DFT results

At the r²SCAN+rVV10 level, a (001) slab in vacuum with 6 cation layers cleaved from bulk θ-Al2O3 (space group C2/m) (2×1 slab supercell, top and bottom each binding 2 NH3 per 34 Å² cell, (hkl) in the 11.8 × 2.9 × 5.6 Å setting) (remark: not checked against measurements) shows an out-of-plane distance between metal-ion layers 1 and 2, numbered from each free surface and averaged over the two of 2.607 Å, an out-of-plane distance between metal-ion layers 2 and 3, numbered from each free surface and averaged over the two of 2.840 Å and an out-of-plane distance between metal-ion layers 3 and 4, numbered from each free surface and averaged over the two of 2.607 Å. At the r2SCAN meta-GGA level, Hf-site Ti in hafnium nitride (Fm-3m) shows a net Bader charge of titanium of 1.63 e, an atomic magnetic moment of titanium of 0.0 Bohr magnetons, a relaxation volume of -3.2 Å^3 and a shortest titanium-nitrogen distance of 2.25 Å. At the r2SCAN meta-GGA level, H_O in low-density a-InGaZnO4 (5.24 g/cm³) (Ga–H–Zn bridge in charge state +1, Ga–H 1.62 Å, H–Zn 1.73 Å, min. H···O separation 2.69 Å) (remark: a learned potential made the glass; this method's wavenumbers just missed their lab check) shows a top harmonic frequency among the H vibrations of 1810 1/cm and a Bader charge of the hydrogen atom of -0.45 e. According to r²SCAN+rVV10, the reaction O-H* + MoCl5 → O-MoCl4* + HCl at a full inhibitor layer of pivalic acid (bound by tBuCOOH + OH* → C5H9O2* + H2O; 2.8 per nm²) on amorphous SiO2 with 4.1×10¹⁴ OH/cm² (surface cell area 1.45 nm²) (remark: one patch of a glass that a learned potential made; the slab has a lower form) has a transition-state Bader charge of the reacting O atom of -1.40 e, a transition-state Bader charge of the reacting H atom of 0.44 e, a transition-state Bader charge of the reacting Mo atom of 2.22 e and a transition-state Bader charge of the reacting Cl atom of -0.33 e. According to HSE06-D3(BJ)//r²SCAN+rVV10, the reaction O-H* + SiMe3(NMe2) → O-SiMe3* + HNMe2 (SiMe3(NMe2) = (dimethylamino)trimethylsilane) on amorphous MoO3 with 4.1 OH per nm² (a model of molybdenum's native oxide) (1.46 nm² cell) (remark: not checked against measurements; one patch of a glass that a learned potential made) has a ΔE, separated reactants → separated products of -1.01 eV. According to HSE06-D3(BJ)//r²SCAN+rVV10, the etch step (*Si)3Si(CH3) + HF(g) + H2O(g) → (*Si)2SiF(CH3) + *SiH + H2O(g) (HF breaking the Si-Si back bond, with H2O as the proton's relay) on Si(111), with one CH3 on each top Si atom (1.15 nm² cell) (remark: not checked against measurements) has a combined adsorption energy E_ads of both molecules in the pre-reaction complex (negative if favourable) of -0.63 eV, an E(separated products) − E(separated reactants) of 0.33 eV, a reaction energy from separated reactants to adsorbed products of 0.12 eV and an energy required to desorb the volatile reaction product of 0.21 eV. At the ωB97M-V//ωB97X-D3(BJ) level, the F⁻ + AsBr⁺ ion-pair channel of gas-phase AsFBr under electron impact (remark: not checked against measurements) shows a thermodynamic threshold energy at 0 K of 9.69 eV. At the ωB97M-V//ωB97X-D3(BJ) level, gaseous GaCl(OEt) (name: chloro(ethoxo)gallium) shows a ΔE_relax (cation, neutral geometry → cation geometry) of -1.19 eV and a ΔE for anion relaxation from the neutral equilibrium structure of -0.75 eV.